Simulation summary

## Ti₃GeO₈ in C222
r²SCAN results
max. EO coefficient rij: 6.55 pm/V
largest product of the cubed refractive index and the Pockels coefficient: 82.3 pm/V
largest n³r divided by the dielectric constant along the field: 2.88 pm/V